Compound & Symmetry & Functional & Result \\
\hline
rhombohedral Be₉Ta₂Ti & R3̄m & DFT (r2SCAN) & electronic density of states N(E_F) with SO coupling 0.32 per eV per atom; E_coh (SOC) 4.73 eV/atom \\
monoclinic GePt₅Sc₆ & P2/m & DFT (r2SCAN) & electronic density of states N(E_F) with SO coupling 0.48 per eV per atom \\
hexagonal Al₃FeSn₂Y₃ & P6̄2m & DFT (r2SCAN) & electronic density of states N(E_F) with SO coupling 0.19 per eV per atom \\
La3Ir2Ge3 & Cmcm & DFT (r2SCAN) & electronic density of states N(E_F) with SO coupling 0.65 per eV per atom \\
tetragonal HfZn₈ & I4/mmm & DFT (r2SCAN) & electronic density of states N(E_F) with SO coupling 0.31 per eV per atom; E_coh (SOC) 2.05 eV/atom \\
hexagonal Au₉BiGa₂ & P6/mmm & DFT (r2SCAN) & electronic density of states N(E_F) with SO coupling 0.27 per eV per atom \\
tetragonal GaPt₂V & P4/mmm & DFT (r2SCAN) & electronic density of states N(E_F) with SO coupling 0.35 per eV per atom \\
tetragonal Ir₅NiRh₄ & P4/mmm & DFT (r2SCAN) & electronic density of states N(E_F) with SO coupling 1.07 per eV per atom; E_coh (SOC) 5.77 eV/atom \\
tetragonal CoIrLaSn₂ & P4/nmm & DFT (r2SCAN) & electronic density of states N(E_F) with SO coupling 0.52 per eV per atom \\
Pd3Pt4Sb & I4/mmm & DFT (r2SCAN) & electronic density of states N(E_F) with SO coupling 0.92 per eV per atom \\
tetragonal Ta₅TiW₄ & P4/mmm & DFT (r2SCAN) & electronic density of states N(E_F) with SO coupling 0.89 per eV per atom; E_coh (SOC) 7.32 eV/atom \\
rhombohedral HfMg₄N₈Ta₃ & R3̄m & DFT (r2SCAN) & electronic density of states N(E_F) with SO coupling 0.22 per eV per atom; E_coh (SOC) 5.96 eV/atom \\
tetragonal Ag₂MgPt₅ & I4/mmm & DFT (r2SCAN) & electronic density of states N(E_F) with SO coupling 0.81 per eV per atom \\
orthorhombic Fe₃Si₅U₂ & Ibam & DFT (r2SCAN) & electronic density of states N(E_F) with SO coupling 0.66 per eV per atom \\
monoclinic PdS₃Sn₄ & Pm & r2SCAN+rVV10 & electronic density of states N(E_F) with SO coupling 0.16 per eV per atom \\
tetragonal PdRhSnZn & I4̄m2 & DFT (r2SCAN) & electronic density of states N(E_F) with SO coupling 0.38 per eV per atom \\